compound, space group, case, method, remark, result
NiSi2, Fm-3m, "Mn substituting for Si, 1 in 16", HISS, -, electronic density of states near the Fermi level (within about 0.4 eV) 0.145 states/eV per atom; spin polarization around the Fermi energy 5.65 %; total magnetic moment per cell 4.72 Bohr magnetons; maximum atom-resolved spin moment 4.162 Bohr magnetons
YPt2Cu, P4/mmm, "neutral Y-on-Cu antisite, 32-atom cell", r²SCAN, doubtful, electronic density of states near the Fermi level (within about 0.4 eV) 0.249 states/eV per atom
LaPt2ZnSi, P4/nmm, "neutral La vacancy, 30-atom cell", HSE06, -, electronic density of states near the Fermi level (within about 0.4 eV) 0.497 states/eV per atom
FeTiSi, #189, "vanadium incorporated on the Ti sublattice, 1 out of 9", PBEsol, -, electronic density of states near the Fermi level (within about 0.4 eV) 0.666 states/eV per atom; spin polarization around the Fermi energy 30.74 %; total magnetic moment per cell 7.693 Bohr magnetons; maximum atom-resolved spin moment 0.966 Bohr magnetons
CdAl4SbAs3Se, Pm, -, DD-r2SCANH, -, theoretical electronic band gap 1.8 eV
PtSnS, Pca21, "(100) surface, 6.1 Å film", PBEsol, -, VBM depth below vacuum 5.5 eV
PtIr3, #123, -, PET-MAD-S 1.6 (machine-learned potential), -, cell volume per atom 15 A^3/atom
ReSc6O12 (10-11) surface, #148, slab thickness = 11.7 Å, PBEsol, -, specific surface energy 1.4 J/m2